Simulation summary

| crystal | system | theory | remark | impurity–vacancy binding energy with a neighboring V_Zr (positive values mean attraction) [eV] | hopping barrier to a neighbouring vacant Zr site [eV] |
|---|---|---|---|---|---|
| Ru_Zr in a-Ni₅₀Zr₅₀ | mean over sites | r2SCAN meta-GGA | not checked against measurements; a learned potential made the glass; only 1 site gave a value; sites were chosen for an easy hop of the host's atom | -0.18 | 0.90 |